Computed values

the aqueous cleavage of the Si-O bond of SiF3-OSi(OH)3 (a cluster model of SiO2) by water (helped by HF), 3 further explicit waters, etchant at 1 mol/L, associative path
functional: B3LYP-D4/C-PCM
remark: this method missed its lab check; another of the molecules may react from a side branch more easily
free energy rise between the two structures that determine the ωB97M-V barrier (25 °C): 30.4 kJ/mol

aqueous H2O attack, assisted by H<sub>3</sub>PO<sub>4</sub>, on the Si-O bond of the Si(CH<sub>2</sub>Cl)(CH<sub>3</sub>)<sub>2</sub>-OSiH<sub>3</sub> cluster (silylated oxide or low-k film model), 3 additional explicit water molecules, 1 M etchant, direct pathway without adduct formation
functional: B3LYP-D4/C-PCM
remark: this method missed its lab check
free energy rise between the two structures that determine the ωB97M-V barrier (25 °C): 108.4 kJ/mol

Si-Ge bond breaking by F⁻(aq) in SiGe modeled as a SiH<sub>2</sub>(GeH<sub>3</sub>)-GeH<sub>3</sub> cluster, 6 additional explicit H₂O, etchant at 1 mol L⁻¹, associative reaction path
functional: B3LYP-D4/C-PCM
remark: this method missed its lab check; ωB97M-V's barriers for Ge and SiGe are far above those from measured etch rates
free energy rise between the two structures that determine the ωB97M-V barrier (25 °C): 93.7 kJ/mol

aqueous cleavage of the Si-H bond of SiH-H on an edge of a ten-atom cage cut from silicon and capped with H, as on a (100) face (a cluster model of silicon) by acid hydrolysis with H3O⁺, 3 additional explicit water molecules, 1 M etchant, direct pathway without adduct formation
functional: B3LYP-D4/C-PCM
remark: this method missed its lab check; probably too high, as the hydronium must stay beside the bond
free energy rise between the two structures that determine the ωB97M-V barrier (25 °C): 147.9 kJ/mol

aqueous-phase reaction of HF with SiF<sub>3</sub>-SiH(SiH<sub>3</sub>)<sub>2</sub> (Si cluster model) that breaks the Si-Si bond, 3 additional explicit H₂O, etchant at 1 mol L⁻¹, associative reaction path
functional: B3LYP-D4/C-PCM
remark: this method missed its lab check; B3LYP-D4 and ωB97M-V disagree, so the saddle may be misplaced; a lower path may exist
free energy rise between the two structures that determine the ωB97M-V barrier (25 °C): 117.6 kJ/mol

reaction SiF<sub>3</sub>-OZr(OH)<sub>3</sub> + HF<sub>2</sub>⁻ (aqueous Si–O cleavage, Zr silicate cluster model), 3 additional explicit H₂O, etchant at 1 mol L⁻¹, associative reaction path
functional: B3LYP-D4/C-PCM
remark: this method missed its lab check; the metal has fewer neighbors than in many solids, so may react far more easily than its film; the metal may hold too few waters; forms with a further bridge, which can be much lower, were left out
free energy rise between the two structures that determine the ωB97M-V barrier (25 °C): 59.1 kJ/mol

HF-mediated Mo–O bond scission in the MoO<sub>3</sub> model cluster MoO<sub>2</sub>(OH)-OMoO<sub>2</sub>OH in water, plus 4 explicit H2O, etchant conc. 1 M, route beginning with attachment of the incoming group to the metal
functional: B3LYP-D4/C-PCM
remark: this method missed its lab check; the metal has fewer neighbors than in many solids, so may react far more easily than its film; the metal may hold too few waters; ωB97M-V's barriers on metals are below measured ones; forms with a further bridge, which can be much lower, were left out
free energy rise between the two structures that determine the ωB97M-V barrier (25 °C): 53.9 kJ/mol

aqueous reaction of H<sub>3</sub>PO<sub>4</sub> with SiF<sub>3</sub>–N(SiH<sub>3</sub>)<sub>2</sub> (a molecular model of silicon nitride) to cleave the Si–N linkage, no added explicit water, 1 mol L⁻¹ etchant, associative reaction path
functional: B3LYP-D4/C-PCM
remark: this method missed its lab check; ωB97M-V's Si-N barriers are far below those from measured etch rates
free energy rise between the two structures that determine the ωB97M-V barrier (25 °C): 41.9 kJ/mol

aqueous-phase silicon–oxygen bond cleavage by OH⁻ in hydrogen silsesquioxane modeled as the SiH<sub>3</sub>–OSiH<sub>3</sub> cluster, 3 additional explicit H₂O, etchant at 1 mol L⁻¹, associative reaction path
functional: B3LYP-D4/C-PCM
remark: this method missed its lab check
free energy rise between the two structures that determine the ωB97M-V barrier (25 °C): 43.7 kJ/mol

Ti-O bond breaking by H2O in the water-solvated Ti(OH)<sub>2</sub>F-OTi(OH)<sub>3</sub> cluster model of TiO<sub>2</sub>, neat H₂O, hydrolytic route, 3 added explicit H₂O
functional: B3LYP-D4/C-PCM
remark: this method missed its lab check; the metal has fewer neighbors than in many solids, so may react far more easily than its film; the metal may hold too few waters; ωB97M-V's barriers on metals are below measured ones; forms with a further bridge, which can be much lower, were left out
free energy rise between the two structures that determine the ωB97M-V barrier (25 °C): 31.1 kJ/mol

HF<sub>2</sub>⁻-mediated Ti–O bond scission in the TiO<sub>2</sub> model cluster Ti(OH)<sub>3</sub>-OTi(OH)<sub>3</sub> in water, plus 2 explicit H2O, etchant conc. 1 M, route beginning with attachment of the incoming group to the metal
functional: B3LYP-D4/C-PCM
remark: this method missed its lab check; the metal has fewer neighbors than in many solids, so may react far more easily than its film; the metal may hold too few waters; ωB97M-V's barriers on metals are below measured ones; forms with a further bridge, which can be much lower, were left out
free energy rise between the two structures that determine the ωB97M-V barrier (25 °C): 53.4 kJ/mol

Si cluster model SiH(SiH<sub>3</sub>)<sub>2</sub>-H undergoing Si-H oxidation by H<sub>2</sub>O<sub>2</sub> in water, no further explicit waters, etchant at 1 mol/L, one-step oxidation
functional: B3LYP-D4/C-PCM
remark: this method missed its lab check
free energy rise between the two structures that determine the ωB97M-V barrier (25 °C): 168.1 kJ/mol